DFT results

monoclinic PtSc<sub>2</sub>S<sub>4</sub> [#15] by r2SCAN+rVV10 → D<sub>calc</sub> 4.90 g/cm³, energy relative to the most stable decomposition products 107 meV/atom, cohesive energy E<sub>c</sub> 5.46 eV atom⁻¹
orthorhombic BaHgGe<sub>2</sub>O<sub>6</sub> [#60] by DFT-r2SCAN → D<sub>calc</sub> 5.99 g/cm³, energy relative to the most stable decomposition products 55 meV/atom, cohesive energy E<sub>c</sub> 4.57 eV atom⁻¹
triclinic Be<sub>2</sub>As<sub>2</sub>O<sub>7</sub> [#2] by DFT-PBEsol → D<sub>calc</sub> 4.81 g/cm³, energy relative to the most stable decomposition products 47 meV/atom
Sr2CrRuO6 [P63mc] by DFT-r2SCAN → D<sub>calc</sub> 5.73 g/cm³, cohesive energy E<sub>c</sub> 5.44 eV atom⁻¹
trigonal Tb<sub>2</sub>Pt<sub>3</sub>Cr<sub>3</sub>Te<sub>6</sub> [#164] by DFT-r2SCAN → D<sub>calc</sub> 8.86 g/cm³, energy relative to the most stable decomposition products 505 meV/atom, DOS at the Fermi level 0.42 per eV per atom
tetragonal CuGa<sub>3</sub>Cr<sub>8</sub>Se<sub>16</sub> [#115] by DFT-r2SCAN → D<sub>calc</sub> 5.48 g/cm³, energy relative to the most stable decomposition products 16 meV/atom, cohesive energy E<sub>c</sub> 3.66 eV atom⁻¹, DOS at the Fermi level 0.24 per eV per atom
rhombohedral ZnMn<sub>2</sub>MoO<sub>6</sub> [#146] by r2SCAN+U+rVV10 → D<sub>calc</sub> 5.50 g/cm³, energy relative to the most stable decomposition products 77 meV/atom
tetragonal V<sub>2</sub>GaSn [#140] by DFT-r2SCAN → D<sub>calc</sub> 6.98 g/cm³, energy relative to the most stable decomposition products 168 meV/atom, cohesive energy E<sub>c</sub> 3.91 eV atom⁻¹, DOS at the Fermi level 0.12 per eV per atom
monoclinic BiCoGeO<sub>5</sub> [#14] by r2SCAN+U+rVV10 → D<sub>calc</sub> 7.38 g/cm³, energy relative to the most stable decomposition products 8 meV/atom
Li2B3O4N [Cmc21] by DFT-r2SCAN → D<sub>calc</sub> 2.99 g/cm³, energy relative to the most stable decomposition products 87 meV/atom, cohesive energy E<sub>c</sub> 6.03 eV atom⁻¹
orthorhombic Fe<sub>2</sub>Pd<sub>3</sub> [#63] by DFT-r2SCAN → D<sub>calc</sub> 10.10 g/cm³, energy relative to the most stable decomposition products 33 meV/atom, cohesive energy E<sub>c</sub> 4.44 eV atom⁻¹, DOS at the Fermi level 0.52 per eV per atom
PtSeO5 [P3] by r2SCAN+rVV10 → D<sub>calc</sub> 6.31 g/cm³, energy relative to the most stable decomposition products 75 meV/atom, cohesive energy E<sub>c</sub> 3.86 eV atom⁻¹
orthorhombic Au<sub>2</sub>VSb [#51] by r2SCAN+rVV10 → D<sub>calc</sub> 12.35 g/cm³, energy relative to the most stable decomposition products 30 meV/atom, cohesive energy E<sub>c</sub> 3.96 eV atom⁻¹, DOS at the Fermi level 0.33 per eV per atom
GaV2O4 [I41md] by r2SCAN+U → D<sub>calc</sub> 5.33 g/cm³, energy relative to the most stable decomposition products -48 meV/atom
tetragonal NiCu<sub>6</sub>Sn [#129] by DFT-r2SCAN → D<sub>calc</sub> 9.30 g/cm³, energy relative to the most stable decomposition products 59 meV/atom, cohesive energy E<sub>c</sub> 3.90 eV atom⁻¹, DOS at the Fermi level 0.42 per eV per atom
triclinic Na<sub>4</sub>WSe<sub>4</sub>S [#2] by DFT-r2SCAN → D<sub>calc</sub> 3.62 g/cm³, energy relative to the most stable decomposition products 56 meV/atom, cohesive energy E<sub>c</sub> 3.48 eV atom⁻¹
SbAsSe4 [P21] by r2SCAN+rVV10 → D<sub>calc</sub> 5.25 g/cm³, energy relative to the most stable decomposition products 12 meV/atom, cohesive energy E<sub>c</sub> 2.94 eV atom⁻¹
CrMnFeC [Pna21] by DFT-r2SCAN → D<sub>calc</sub> 7.29 g/cm³, energy relative to the most stable decomposition products 117 meV/atom, cohesive energy E<sub>c</sub> 4.66 eV atom⁻¹, DOS at the Fermi level 0.45 per eV per atom
orthorhombic ReFeNi<sub>2</sub> [#51] by DFT-r2SCAN → D<sub>calc</sub> 12.65 g/cm³, energy relative to the most stable decomposition products 96 meV/atom, cohesive energy E<sub>c</sub> 5.40 eV atom⁻¹, DOS at the Fermi level 0.55 per eV per atom
orthorhombic Mn<sub>3</sub>BC [#63] by DFT-r2SCAN → D<sub>calc</sub> 6.51 g/cm³, cohesive energy E<sub>c</sub> 4.86 eV atom⁻¹, DOS at the Fermi level 0.467 per eV per atom
triclinic SiTeS<sub>4</sub> [#1] by r2SCAN+rVV10 → D<sub>calc</sub> 2.81 g/cm³, energy relative to the most stable decomposition products 23 meV/atom, cohesive energy E<sub>c</sub> 3.62 eV atom⁻¹
monoclinic Ba<sub>4</sub>CaGe [#11] by DFT-r2SCAN → D<sub>calc</sub> 3.50 g/cm³, cohesive energy E<sub>c</sub> 2.65 eV atom⁻¹, DOS at the Fermi level 0.66 per eV per atom
monoclinic TlCaCd<sub>4</sub>O(OH)<sub>6</sub>F<sub>5</sub> [#6] by r2SCAN+rVV10 → D<sub>calc</sub> 5.47 g/cm³, energy relative to the most stable decomposition products 51 meV/atom, cohesive energy E<sub>c</sub> 3.76 eV atom⁻¹
CuAuGe [I-4m2] by DFT-r2SCAN → D<sub>calc</sub> 10.55 g/cm³, energy relative to the most stable decomposition products 92 meV/atom, cohesive energy E<sub>c</sub> 3.68 eV atom⁻¹, DOS at the Fermi level 0.21 per eV per atom
orthorhombic BiSbCl<sub>8</sub> [#62] by rev-vdW-DF2 → D<sub>calc</sub> 3.45 g/cm³, energy relative to the most stable decomposition products 23 meV/atom
tetragonal W<sub>2</sub>MoN<sub>6</sub> [#141] by DFT-r2SCAN → D<sub>calc</sub> 3.96 g/cm³, energy relative to the most stable decomposition products 223 meV/atom, cohesive energy E<sub>c</sub> 5.83 eV atom⁻¹
rhombohedral MnCo<sub>2</sub>Si<sub>2</sub> [#166], spin-paired calculation by DFT-r2SCAN → D<sub>calc</sub> 7.24 g/cm³, cohesive energy E<sub>c</sub> 4.52 eV atom⁻¹, DOS at the Fermi level 0.925 per eV per atom
PbBeF6 [P-1] by DFT-r2SCAN → D<sub>calc</sub> 5.22 g/cm³, cohesive energy E<sub>c</sub> 4.07 eV atom⁻¹
Mn3Zn2Ge5 [Cmcm] by DFT-r2SCAN → D<sub>calc</sub> 6.33 g/cm³, energy relative to the most stable decomposition products 48 meV/atom, DOS at the Fermi level 0.26 per eV per atom
monoclinic SnVF<sub>4</sub> [#14] by r2SCAN+U+rVV10 → D<sub>calc</sub> 4.75 g/cm³, energy relative to the most stable decomposition products 68 meV/atom
orthorhombic MgZnBeO<sub>3</sub> [#36] by DFT-r2SCAN → D<sub>calc</sub> 4.67 g/cm³, energy relative to the most stable decomposition products 62 meV/atom, cohesive energy E<sub>c</sub> 5.05 eV atom⁻¹
triclinic MnFeGa<sub>2</sub>Rh<sub>4</sub>O<sub>12</sub> [#1] by r2SCAN+U → D<sub>calc</sub> 6.90 g/cm³, energy relative to the most stable decomposition products 23 meV/atom